Simulation summary

compound	space group	theory	bulk modulus [GPa]
Y4Ga5Si2	P2/m	r²SCAN	80
La8Cu7O19	C2/c	r²SCAN	146
ScPdCu	Cmcm	r²SCAN	123
SrAg2VS4	I222	r²SCAN	50
CuCr4VSe8	F-43m	r²SCAN	79
Rb4NaHg3F12	Im-3m	r²SCAN	48
ScZrGa6	P4/mmm	r²SCAN	94
SrMg2Au2Ga2	R-3m	r²SCAN	62
Y6C2Bi3	I4/mmm	r2SCAN+rVV10	68
BaY2O2	I4/mmm	r2SCAN+rVV10	36
LaNi3Ga2	P6/mmm	r²SCAN	126
TaNiRuIr	Pmmm	r²SCAN	296
Mg3Ir5Si2	P4/mbm	r²SCAN	177
Mg10PtBi4	I4/m	r2SCAN+rVV10	43
Mg2RhGa8	P4/mmm	r²SCAN	71
Sc3Ni4	R-3	r²SCAN	118
HfZrPd4Ga2	P-6m2	r²SCAN	164
TiS	Pnma	r²SCAN	132
Sr2CuF8	P-1	r²SCAN	36
ScNi	Pm-3m	r²SCAN	117
C8H12NNaO10	P-1	r2SCAN+rVV10	21
Rh7Al	Fm-3m	r²SCAN	264
In4GeS4	Pa-3	r²SCAN	33
Rb5Li6B11O22	C2	r²SCAN	50